Calculated properties

formula  symmetry  case  functional  remark  relaxation energy (charge -1, from the geometry of charge -2) [eV]  Huang Rhys factor (charge -1, from the geometry of charge -2)  effective phonon energy (charge -1, along the -1/-2 configuration coordinate) [meV]  relaxation energy (charge -2, from the geometry of charge -1) [eV]  Huang Rhys factor (charge -2, from the geometry of charge -1)  effective phonon energy (charge -2, along the -1/-2 configuration coordinate) [meV]
monoclinic zirconia  P2_1/c  Co_Zr center, M_tot = 4 μ_B at q = -1, M_tot = 3 μ_B at q = -2  DD-r2SCAN  such values missed their lab check  0.99  20  42  1.06  23  39